Calculated properties

r²SCAN+rVV10 predicts that a single Co adatom on 4H-SiC(0001), with one H on each top Si atom has a nearest H neighbor distance in the transition-state geometry of the most favorable hop of 1.67 Å, a Δz from the clean surface's topmost atom, at the saddle point of the hop with the lowest activation energy of 0.18 Å, a q_Bader at the saddle point of the easiest hop of 0.12 e and an unsigned Hirshfeld spin moment of the adatom in the transition state for the easiest hop of 1.15 Bohr magnetons.
harmonic transition-state theory on RPBE//rev-vdW-DF2 predicts that the C–H activation step C5H6(a) → C5H5(a) + H(a) on the Si-terminated (111) facet of CoSi₂ (remark: the reactant is unbound in this method, so this means little) has a log10 k_fwd (s⁻¹) at 200 °C of 8.8, a log10 k_fwd (s⁻¹) at 300 °C of 9.9 and a log10 k_fwd (s⁻¹) at 400 °C of 10.6.
optB88-vdW//rev-vdW-DF2 predicts that the reaction SiBr3* → SiBr2* + Br* on Si-terminated ZrSi2(021) (axes c < a < b) (remark: the same calculation in rev-vdW-DF2 missed its lab check; no saddle was found on the path) has a forward barrier on the proposed reaction coordinate, measured from the adsorbed reactant of 0.30 eV.
ωB97M-V/SMD//B3LYP-D4 with no outer waters predicts that aqueous [Co(C2H3N)(H2O)5]²⁺ (octahedral, quartet, ligand bound by 1 N; ligand, in any protonation state: acetonitrile) has an IAO partial charge of Co of 1.43 e, an intrinsic atomic orbital charge on the acetonitrile ligand of 0.11 e, an average IAO charge per water ligand of 0.09 e, a highest IAO charge on any H atom of 0.437 e and a spin population on Co of 2.80.